Computed values

At the r2SCAN level, trigonal LaMgRh2Si2 (P-3m1) shows an unscreened free-carrier plasma energy ħω_p of 4.64 eV, a lowest unscreened intraband plasma energy over electric-field directions of 3.76 eV, a lowest-energy plasmon of 15.64 eV, a percentage of solar radiation absorbed by an opaque slab of 48 %, a visible light transmittance of a 10 nm film of 31 % and a bandwidth of hyperbolic dispersion of 0.00 eV.
At the r2SCAN level, La6Mg23Se (Fm-3m) shows an unscreened free-carrier plasma energy ħω_p of 1.94 eV, a lowest-energy plasmon of 10.80 eV, a −ε_1/ε_2 at 633 nm of 0.75, a percentage of solar radiation absorbed by an opaque slab of 33 %, a visible light transmittance of a 10 nm film of 27 % and a mean ε2 over 800–2500 nm (interband only, no Drude term) of 52.